First-principles data

Crystal, Space group, Case, Theory, Remark, Result
pyrochlore cadmium pyroantimonate, -, +2% uniaxial strain along [001], DFT (PBEsol), doubtful: the differences between the cells may be largely numerical noise or rounding, electron effective mass 0.18 electron masses
CdMnTe2, Cm, -, HSEsol, -, magnetic moment 0.00 μB per atom
NaAuBr₂, "R3̄m, No. 166", -, r2SCAN meta-GGA, doubtful, hole mass (harmonic mean over directions) 1.071 m_e
Pb₂AlNbO₆, "P4/mmm, No. 123", +2% biaxial strain in the (001) plane, DFT (PBEsol), -, volume 12.5 Å³ per atom